First-principles data

HSE06-D3(BJ)//r²SCAN+rVV10 with a CCSD(T) cluster correction run on Si(111) whose top-layer Si atoms each carry one Cl, etch step (*Si)2SiCl2 + H(g) → (*Si)SiHCl2 + *Si• (H• breaking the Si-Si back bond; once the site has reacted with 1 Cl2), 1.15 nm² supercell (remark: not checked against measurements; an adsorbed atom starts beneath the surface; includes the strain of a crowded layer) finished: pre-reaction adsorption energy, negative for a bound state = -0.02 eV
RPBE//r²SCAN+rVV10 run on OH-functionalized amorphous SiO2 (4.1 groups/nm²), reaction O-H* + MgCp2 → O-Mg(C5H5)* + CpH (first ligand exchange), cell area 1.45 nm² (remark: not checked against measurements; a ligand has slipped in that state; one patch of a glass that a learned potential made; the reference surface relaxed to a lower form) finished: adsorption energy prior to reaction (negative values indicate binding) = 0.27 eV
RPBE//r²SCAN+rVV10 run on amorphous Si3N4 with 4.3 NH2 and 4.3 NH per nm², reaction N-H* + InMe3 → N-InMe2* + CH4 (first ligand exchange), cell area 1.16 nm² (remark: not checked against measurements; one patch of a glass that a learned potential made) finished: adsorption energy prior to reaction (negative values indicate binding) = 0.04 eV, ΔE from infinitely separated reactants to infinitely separated products for the best of the sites tested = -0.83 eV
r²SCAN+rVV10 run on slab of Ge(110) whose top-layer atoms are each capped with one H, etch step (*Ge)(*GeH)2GeH + CF2(g) → (*Ge)(*GeH)GeH-CF2-*GeH (CF2 inserting into the Ge-Ge chain bond), cell area 1.36 nm² (remark: not checked against measurements) finished: pre-reaction adsorption energy (negative = favorable) = -0.17 eV, product energy minus the sum of the isolated reactant energies = -1.31 eV